compound  space group  functional  bulk modulus [GPa]
NbAlCo₄ intermetallic  F-43m, cubic  DFT-PBEsol  241